- BaPd4Sn2 (I4/mcm): r2SCAN meta-GGA density of states at the Fermi level 0.42 per eV per atom